Simulation summary

| Crystal | Symmetry | System | Functional | Result |
|---|---|---|---|---|
| LaCu2P2 | - | (10-11) film, about 12 Å thick (on the ordered crystal's own axes), with Hf for the outermost La | HSE06 | electronic DOS in a window of about ±0.2 eV centered on the Fermi energy 0.368 states/eV per atom |
| orthorhombic Pb3TeO4I2 | Amm2 | - | r2SCAN | E_f -1.19 eV/atom |
| Ta4InSe4S4 | F-43m | - | PBEsol | calculated band-gap energy 0.00 eV |
| tetragonal Ag2Sn (100) | I4/mmm | 5.5 Å film | PET-OMat-S (machine-learned potential) | surface energy per unit area 0.58 J m-2 |
| triclinic Sn2Si5C6Ge | P1 | neutral Ge interstitial (Ge_i), 28-atom cell | PBEsol | electronic DOS in a window of about ±0.4 eV centered on the Fermi energy 0.141 states/eV per atom |
| tetragonal Mn3P (100) | I-4 | 8.8 Å film | HSE06 | electronic DOS in a window of about ±0.2 eV centered on the Fermi energy 0.298 states/eV per atom; spin polarization near E_F -20.08 %; largest single-site spin moment (m_max) 3.981 μ_B |
| monoclinic BiGaO3 (001) | P2_1/c | 11.3 Å film | vdW-DF-C09 | electron affinity 2.74 eV |
| monoclinic Ca2Ir2Al3 (100) | C2/m | 9.4 Å film | r2SCAN | average nearest-neighbor distance ⟨d_NN⟩ 2.580 angstrom; slab thickness between the outermost nuclei 7.425 angstrom; shortest interatomic distance d_min 2.453 angstrom |